Simulation summary

harmonic transition-state theory on r²SCAN+rVV10//rev-vdW-DF2 predicts that the dissociation of adsorbed CH2C into adsorbed CHC and adsorbed H on the Ru/Si-terminated (110) surface of CsCl-type RuSi (remark: the same calculation in rev-vdW-DF2 missed its lab check on barriers) has a log10(k_f/s⁻¹) at 200 °C of -0.5, a log10(k_f/s⁻¹) at 300 °C of 2.0, a log10(k_f/s⁻¹) at 400 °C of 3.7 and a log10(k_rev/s⁻¹) at 300 °C, per site at unit coverages of 7.3.